{"compound": "ordered In0.2Ga0.8P0.8Sb0.2", "space_group": "R3m", "system": "+4.5% shear deformation between [11-20] and [1-100]", "method": "r2SCAN", "mean distance to the nearest neighbour [Å]": 2.390, "shortest distance from Ga to its first shell of neighbours [Å]": 2.345, "longest distance from Ga to its first shell of neighbours [Å]": 2.558}
{"compound": "Ba2NaO3", "space_group": "Immm", "method": "vdW-DF3-opt2", "density of states within about 0.4 eV of the Fermi level [states/eV per atom]": 1.395}
{"compound": "ordered Rb0.5Li0.5Br", "space_group": "Immm", "method": "HSE06+BSE", "refractive index at 589 nm with excitons": 1.816}
{"compound": "RbPtO6Br", "space_group": "P312", "method": "r2SCAN", "remark": "doubtful: two programs disagree under PBEsol", "hole mass (harmonic mean over directions) [m_e]": 4.926}
{"compound": "LaScNiCu", "space_group": "Amm2", "method": "LDA", "theoretical band gap [eV]": 0.00}
{"compound": "Sn2Pb3Si3", "space_group": "Amm2", "method": "HSE06", "remark": "doubtful: the cell and its end members may not have kept one structure", "energy of mixing from Sn5Si3 and Pb5Si3 in the Amm2 structure [meV/atom]": 36.60}
{"compound": "Ga2AlAsN2", "space_group": "P3m1", "method": "PET-MAD-S 1.6 (machine-learned potential)", "volume [Å³ per atom]": 14.2}
{"compound": "eta-Ti3N2", "space_group": "R-3m", "method": "PET-OMat-S (machine-learned potential)", "remark": "without LO-TO splitting", "highest zone-center phonon frequency [cm⁻¹]": 538}
{"compound": "MgZn2S2Se", "space_group": "I-4m2", "method": "r2SCAN", "mean electron effective mass [electron masses]": 0.20}
{"compound": "Au2Te2S", "space_group": "C2/m", "method": "PBEsol", "lowest optical phonon at the zone centre (negative if imaginary) [cm⁻¹]": 16.65}
{"compound": "ScZn2Sb", "space_group": "I4/mmm", "method": "r2SCAN", "resistivity times mean free path, ρλ (in the basal plane) [10⁻¹⁶ Ω m²]": 11.58, "resistivity times mean free path, ρλ (along c) [10⁻¹⁶ Ω m²]": 9.347}
{"compound": "Co8Al3C", "space_group": "P422", "method": "AM05", "density of states within about 0.4 eV of the Fermi level [states/eV per atom]": 1.212, "spin polarisation near the Fermi level [%]": -55.81, "largest spin moment on one atom [μB]": 1.027}
{"compound": "HfNiPb", "space_group": "F-43m", "method": "HSE06", "theoretical band gap [eV]": 0.30}
{"compound": "SrPbN2", "space_group": "I-42d", "method": "HSE06", "remark": "without LO-TO splitting", "highest zone-center phonon frequency [cm⁻¹]": 588}
{"compound": "Mg6La4CuAg", "space_group": "Fmm2", "method": "SevenNet-l3i5 (machine-learned potential)", "remark": "doubtful: it relaxed to a cell whose proportions differ from the given one's by over 8%", "volume [Å³ per atom]": 27.3}
{"compound": "TiAg5", "space_group": "P4/mmm", "system": "cell parameters taken from HfAg5", "method": "HSE06", "theoretical band gap [eV]": 0.00}
{"compound": "IrRhZnSn", "space_group": "F-43m", "method": "r2SCAN+rVV10+SOC", "volume [Å³ per atom]": 15.0}
{"compound": "LiLaS2", "space_group": "R3m", "method": "TASK", "hole mass (harmonic mean over directions) [m_e]": 0.920}
{"compound": "ordered Zr0.5Ti1.5N", "space_group": "Imma", "method": "r2SCAN", "density of states within about 0.4 eV of the Fermi level [states/eV per atom]": 0.487}
{"compound": "Rb2LiRhBr6", "space_group": "P-3m1", "system": "under uniaxial strain of +3% in the [11-20] direction", "method": "SevenNet-0+D3(BJ) (machine-learned potential)", "energy relative to the unstrained cell [meV/atom]": 1.322, "uniaxial stress, positive in tension [GPa]": 0.488}
{"compound": "InGa2AlAs4", "space_group": "Pmm2", "system": "+1.6% biaxial strain in the (001) plane", "method": "PBEsol", "theoretical smallest direct gap [eV]": 0.371}
{"compound": "ScAgTe2", "space_group": "R3m", "method": "TPSSh", "remark": "doubtful: it includes the strain energy of another functional's geometry", "energy relative to the P-3m1 structure [meV/atom]": 4.66}
{"compound": "SrAl2S4", "space_group": "I422", "method": "TASK", "hole mass (harmonic mean over directions) [m_e]": 1.456}
{"compound": "Mg2PN3", "space_group": "Cmc21", "method": "PET-OMat-S (machine-learned potential)", "mean lattice thermal conductivity at 300 K [W/(m K)]": 22.80, "mean lattice thermal conductivity at 300 K with a single isotope of each element [W/(m K)]": 23.36}